NaBi2FeO6 [R3]; r2SCAN+U; electron effective mass: 0.59 m0
α-beryllium iodide [Ibam]; r2SCAN+rVV10; electron effective mass: 0.89 m0
monoclinic Ac1 Ge1 O5 Sc1 [C2/c]; r2SCAN meta-GGA; electron effective mass: 0.46 m0
BaY2S4 [Pnma]; r2SCAN+rVV10; electron effective mass: 0.54 m0
orthorhombic Nb1 O6 Ta1 Zn1 [P21212]; r2SCAN meta-GGA; electron effective mass: 10.00 m0
trigonal Ba3 O9 Pu2 Zn1 [P-3m1]; r2SCAN meta-GGA; electron effective mass: 30.00 m0
type-I clathrate silicon; r2SCAN meta-GGA; electron effective mass: 0.94 m0; vs expt.: Si (phase not stated): electron mass = 0.19 m_e (smallest effective mass)
orthorhombic La1 Nb1 O6 Ti1 [Pna21]; r2SCAN meta-GGA; electron effective mass: 2.80 m0
Rb2Ac2NpS6 [C2/m]; r2SCAN+rVV10; electron effective mass: 8.80 m0
trigonal Al1 Cl6 In2 Na1 [P-3m1]; r2SCAN+rVV10; electron effective mass: 0.61 m0
trigonal Ac1 I1 Pt1 [P-3m1]; r2SCAN+rVV10; electron effective mass: 0.94 m0
CoNb2(P2O7)3 [P21/c]; r2SCAN+U; electron effective mass: 7.30 m0